clean silicon (001) surface with a 2×1 reconstruction, neutral S atom on Si's site, 2.36 nm² supercell; RPBE//r2SCAN+rVV10 (remark: r2SCAN+rVV10 missed its lab check; includes a rearrangement of the surface; its electronic state is in doubt; the reference's carrier lies at the surface, so it depends on that one's depth); energy change on moving the atom from the ninth to the third layer, between dimer rows: -0.24 eV